First-principles data

crystal; system; method; new silicon–hydrogen bond length in the product [Å]
Si(100) 2×1 with both atoms of every dimer bearing one H; "etch step (*Si)SiF3 + HF(g) + H2O(g) → *SiH + H2O(g) + SiF4(g) (HF breaking the last Si-Si back bond, with H2O as the proton's relay; once the site has reacted with 2 HF), periodic surface cell, 1.18 nm² in area"; r2SCAN+rVV10; 1.48